Calculated properties

| Formula | Space group | Case | measured | Theory | Remark | Result |
|---|---|---|---|---|---|---|
| S6Ta2W | Cm, #8 | - | - | PBE+D3(BJ) | - | energy of formation -1.09 eV/atom |
| β-CSi (1 1 0) | - | 13.9-Å-thick slab passivated with hydrogen | - | PBEsol | - | surface energy relative to the bulk and H2 molecules -0.031 J/m² |
| SSe3TaW | P3m1, #156 | - | - | optB88-vdW | doubtful | density of states within about 0.4 eV of the Fermi level 0.386 states/eV per atom |
| sudburyite (PdSb) | P63/mmc | (10-10) surface, 7.2 Å film | - | PBE | doubtful | density of states within about 0.2 eV of the Fermi level 0.858 states/eV per atom |
| YInN2 | P4/mmm | (110) surface, 9.6 Å film | - | PBE | - | work function 3.70 eV |
| As4CdSY4 (11-20) | R3m, #160 | t_film = 4.5 Å | - | PET-MAD-S 1.6 (machine-learned potential) | - | surface energy 0.22 J/m2 |
| TaW | Cmme, #67 | - | - | PET-OMat-S (machine-learned potential) | - | energy of formation -0.05 eV/atom |
| Si2CGe | P3m1 | (11-20) surface, 8.5 Å film | - | PBEsol | - | surface energy 0.38 J/m2 |
| L11 PdPt | - | - | - | PBEsol | - | volume 14.7 Å³/atom |
| GeHfO4 (1 0 0) | Cmmm, #65 | t_film = 9.7 Å | - | LDA | - | calculated band gap 0.71 eV |
| O2Zr | P42/nmc, #137 | Vac_Zr^×, periodic cell with 24 atoms | undoped O2Zr (tetragonal, P42/nmc): band gap = 5.8 eV | HSE06@PBE | - | calculated widest gap near the Fermi level 3.424 eV; calculated gap between filled and empty levels 1.607 eV; net spin moment of the cell 4 μB; largest spin moment on one atom 0.411 μB |
| Sc6InN7 | Immm | neutral Sc vacancy (site 1 of 3), 28-atom cell, from the pure elements | - | PBE | - | defect formation energy 9.28 eV |